First-principles data

amorphous SiO2 surface with an OH density of 4.1 nm⁻², reaction O-[C3H9Si]* + Ru(acac)3 → O-Ru(acac)2* + [C3H9Si]acac (Ru(acac)3 = tris(acetylacetonato)ruthenium) at a full inhibitor layer of (dimethylamino)trimethylsilane (bound by SiMe3(NMe2) + H* → SiC3H9* + C2H7N; 2.8 per nm²), less one molecule per cell,, 1.45 nm² surface unit cell, gas-phase pressure of 10 Pa
functional: transition-state theory on HSE06-D3(BJ)//r²SCAN+rVV10
remark: not checked against measurements; a higher saddle may lie on the way; crowded by its periodic images; one patch of a glass that a learned potential made; the slab has a lower form; with estimated vibrations
log10 of the rate constant from the adsorbed state in s⁻¹ at 250 °C: -24.2

clean (0001) facet of Co, dicarbonyl(cyclopentadienyl)cobalt adsorbed on a full inhibitor layer of (dimethylamino)trimethylsilane (bound by SiMe3(NMe2) → SiC5H14N* + ½ H2; 2.0 per nm²), less one molecule per cell,, 1.47 nm² surface unit cell, gas-phase pressure of 10 Pa
functional: transition-state theory on rev-vdW-DF2//r²SCAN+rVV10
remark: not checked against measurements; with estimated vibrations
log10 θ_mol,eq (fractional, non-reactive) at 250 °C: 0.0

bare TaN(100), cubic phase, distorted, HfCl4 adsorbed on a full inhibitor layer of ethanol (bound by EtOH → C2H5O* + ½ H2; 7.8 per nm²), less one molecule per cell,, 1.54 nm² periodic slab model
functional: r²SCAN+rVV10
remark: its electronic state is in doubt; the adsorbed precursor has a lower state, perhaps behind a barrier; the ideal slab's distortion is peculiar to this cell
d(Hf_mol···H_inh), shortest: 3.35 Å
height of the precursor's Hf relative to the undisturbed layer's topmost non-H atom: 3.3 Å
q_Bader of the adsorbed molecule: -0.01 e

Mo(110) with a (2×1) array of threefold-coordinated O adatoms at a coverage of 0.5 ML, reaction [C4H9S]* + MoCl5 → Cl* + [C4H9S]MoCl4 at a full inhibitor layer of butanethiol (bound by BuSH → C4H9S* + ½ H2; 5.0 per nm²), 1.82 nm² surface unit cell, gas-phase pressure of 10 Pa
functional: transition-state theory on rev-vdW-DF2//r²SCAN+rVV10
remark: not checked against measurements; an unconfirmed saddle; each molecule is taken to wait as the bound ion; the adsorbed precursor is ionized, so this holds only at about one per cell; with estimated vibrations
activation energy of the reaction from the adsorbed state, from the local Arrhenius slope at 400 °C: 1.70 eV
log10 of the rate constant from the adsorbed state in s⁻¹ at 400 °C: -0.3

clean (110) facet of W, HfCl4 adsorbed on a full inhibitor layer of (tert-butyl)(dimethylamino)dimethylsilane (bound by SiMe2(tBu)(NMe2) → SiC8H20N* + ½ H2; 2.0 per nm²), 1.48 nm² periodic slab model
functional: rev-vdW-DF2//r²SCAN+rVV10
remark: not checked against measurements; it binds more strongly between the inhibitors
E_ads of the molecule (negative = bound): -0.45 eV

native oxide of molybdenum, modeled as amorphous MoO3 with 4.1 OH per nm², tricarbonyl(trimethylenemethane)ruthenium adsorbed on a full inhibitor layer of pyridine (bound by pyridine → C5H4N* + H*; 2.0 per nm²), 1.46 nm² periodic slab model
functional: transition-state theory on HSE06-D3(BJ)//r²SCAN+rVV10
remark: not checked against measurements; a structure isn't fully relaxed; one patch of a glass that a learned potential made; with estimated vibrations
Arrhenius activation energy for molecular desorption (250 °C): 0.84 eV
log10 of the molecular desorption rate constant in s⁻¹ at 150 °C: 7.6
log10 of the molecular desorption rate constant in s⁻¹ at 250 °C: 9.5
log10 of the molecular desorption rate constant in s⁻¹ at 350 °C: 10.8

native oxide of Co metal (wurtzite CoO(0001) model, 5.7 bridging OH groups per nm²), trimethoxy(propyl)silane adsorbed, 1.40 nm² periodic slab model
functional: r²SCAN+rVV10
remark: includes a rearrangement of the surface
closest Si···O contact, Si of the molecule to O of the surface: 1.70 Å
closest O···Co contact, O of the molecule to Co of the surface: 2.07 Å
closest O···H contact, O of the molecule to H of the surface: 1.80 Å
relative lengthening of the molecule's most elongated Si-O bond upon adsorption: 13 %
q_Bader of the adsorbed molecule: 0.04 e

clean (111) facet of Cu, reaction Cu(dmap)2 → C10H23CuN2O2* + H* (by C-H scission; Cu(dmap)2 = bis(1-dimethylamino-2-propoxo)copper), 1.48 nm² periodic slab model
functional: optB88-vdW//r²SCAN+rVV10
remark: r2SCAN+rVV10 missed its lab check on barriers
ETS relative to the separated reactants: -1.44 eV

bare β-Mo2N(001), reaction MoO2Cl2 → MoO2Cl* + Cl*, 1.44 nm² periodic slab model
functional: r²SCAN+rVV10
remark: its electronic state is in doubt; r2SCAN+rVV10's magnetism here may be an artefact; the slab has a lower form
dTS(Mo–Cl) of the bond cleaved in the reaction: 3.31 Å
lower bound on the magnitude of the imaginary vibrational frequency at the transition state: 89 1/cm
ZPE contribution to the energy of the transition state measured from the separated reactants: 0.02 eV

TiN(111), with a full layer of O in the places of the next N, and H on one O in three, carrying the product of O-H* + Ru(EtCp)(NC4H4) → O-Ru(EtCp)* + pyrrole, reaction Ru(EtCp)* + H2 → RuH* + EtCpH, 0.93 nm² cell
functional: RPBE//r²SCAN+rVV10
remark: not checked against measurements; the precursor's own reaction is doubtful
reaction energy from the separated reactants to the separated products: 1.82 eV

clean (0001) facet of Ru, reaction [C12H28NSi]* + Ru(EtCp)2 → EtCp* + [C12H28NSi]Ru(EtCp)* (Ru(EtCp)2 = bis(ethylcyclopentadienyl)ruthenium) at a full inhibitor layer of (dimethylamino)dimethyl(octyl)silane (bound by SiMe2(nOct)(NMe2) → SiC12H28N* + ½ H2; 1.9 per nm²), less one molecule per cell,, 1.57 nm² periodic slab model
functional: rev-vdW-DF2//r²SCAN+rVV10
remark: not checked against measurements; a structure isn't fully relaxed; from a constrained structure, not a true saddle; the reference layer relaxed to a lower form
ETS relative to the separated reactants: 3.26 eV
ΔE‡ (from the adsorbed state): 4.31 eV

hydroxylated h-La2O3(0001) with 10.0 OH nm⁻², tetrakis(dimethylamido)hafnium adsorbed on a full inhibitor layer of aniline (bound by aniline + OH* → C6H6N* + H2O; 3.3 per nm²), less one molecule per cell,, 1.20 nm² surface unit cell, gas-phase pressure of 10 Pa
functional: transition-state theory on HSE06-D3(BJ)//r²SCAN+rVV10
remark: not checked against measurements; the slab has a lower form; the surface has many forms, and lower ones may exist; with estimated vibrations
log10 θ_mol,eq (fractional, non-reactive) at 250 °C: -6.2

bare amorphous HfO2, reaction [C6H5N]H* + HfCl4 → [C6H5N]HfCl3* + HCl at a full inhibitor layer of aniline (bound by aniline → C6H6N* + H*; 1.7 per nm²), less one molecule per cell,, 1.19 nm² cell, gas at 10 Pa
functional: transition-state theory on ωB97M-V//r²SCAN+rVV10
remark: not checked against measurements; from a constrained structure, not a true saddle; one patch of a glass that a learned potential made; the reference layer relaxed to a lower form; the true top may be higher; with estimated vibrations
activation energy of the reaction from the adsorbed state, from the local Arrhenius slope at 250 °C: 2.08 eV
log10 of the rate constant from the adsorbed state in s⁻¹ at 250 °C: -6.9
log10 of the reactive sticking probability at 250 °C: 0.0

amorphous WO3 surface bearing 4.1 OH groups per square nanometer, a model of the native oxide on W metal, reaction O-[C5H13O2Si]* + MoO2Cl2 → O-MoO2Cl* + [C5H13O2Si]Cl at a full inhibitor layer of trimethoxy(propyl)silane (bound by Si(nPr)(OMe)3 + H* → SiC5H13O2* + CH4O; 2.0 per nm²), 1.46 nm² surface unit cell, gas-phase pressure of 10 Pa
functional: transition-state theory on ωB97M-V//r²SCAN+rVV10
remark: not checked against measurements; an unconfirmed saddle; one patch of a glass that a learned potential made; the separated products may be too high; with estimated vibrations
log10(r_net / s⁻¹) per site at 250 °C, competing reactions neglected: -13.0
log10(r_net / s⁻¹) per site at 400 °C, competing reactions neglected: -10.3
log10(r_net / s⁻¹) per site at 550 °C, competing reactions neglected: -8.5

clean (111) facet of Pt, reaction C4H7O* + H2 → butanal + H* at a full inhibitor layer of butanal (bound by butanal → C4H7O* + ½ H2; 5.4 per nm²), 1.67 nm² surface unit cell, gas-phase pressure of 10 Pa
functional: transition-state theory on rev-vdW-DF2//r²SCAN+rVV10
remark: r2SCAN+rVV10 missed its lab check on layers' densities and losses; a barrierless path may exist; a higher saddle may lie on the way; an unconfirmed saddle
log10 of the reactive sticking probability at 250 °C: -8.7

amorphous Ta2O5 surface with an OH density of 4.7 nm⁻², reaction [C4H9O3P]H* + MoCl5 → [C4H9O3P]MoCl4* + HCl at a full inhibitor layer of butylphosphonic acid (bound by BuPO3H2 + OH* → PC4H10O3* + H2O; 4.7 per nm²), 1.27 nm² surface unit cell, gas-phase pressure of 10 Pa
functional: transition-state theory on optB88-vdW//r²SCAN+rVV10
remark: not checked against measurements; an unconfirmed saddle; one patch of a glass that a learned potential made; the slab has a lower form; with estimated vibrations
log10(r_net / s⁻¹) per site at 550 °C, competing reactions neglected: -10.4